Computed values

r2SCAN meta-GGA predicts that L21 Cu2ZrIn (temperature: 1150, phases: both) has a volume of the crystal at 1150 K from ab initio molecular dynamics of 17.07 Å³ per atom.
r2SCAN meta-GGA predicts that YAu3Ga2 (space group Pnma) has a ΔHf of -0.6 eV per atom.
revTPSS predicts that L10 MnGa (space group P4/mmm) has a site magnetic moment (max.) of 2.50 μB, a magnetization of 1.12 T, an absolute DOS spin polarization at EF of 23 % and a lowest energy among non-FM spin configurations, referenced to FM of 47 meV per magnetic atom. As measured, MnGa (L1_0, P4/mmm) has a saturation magnetisation of 0.78 T.
AFQMC on the volume (with the RPA's size correction) predicts that MgAlH5 (space group C2221) has an AFQMC bulk modulus of 51.6 GPa, a V_AFQMC of 8.76 Å³ per atom and an AFQMC volume correction of -1.5 %.
r²SCAN+rVV10 predicts that ordered Ge0.875Si0.125Te (space group Fm-3m) has an atomic volume of 26 Å³ per atom.
r²SCAN+rVV10 gives SrLaNiRuO6 (space group Pc) a net magnetization of 0.0 Bohr magnetons per atom.
r2SCAN meta-GGA gives Ba(BF4)F (space group Pmn21) a density of 4.25 g/cc, a formation energy with respect to competing phases of -5 meV atom⁻¹ and an E_coh per atom of 5.46 eV per atom.
AFQMC on the volume (with the RPA's size correction and r²SCAN's curve) predicts that Ag2AlBO4 (space group I-4) has an AFQMC bulk modulus of 154.7 GPa and a V_AFQMC of 10.87 Å³ per atom.